GW (G₀W₀@r²SCAN) predicts that a nanosheet of PbFCl has a calculated Eg (direct) of 6.582 eV.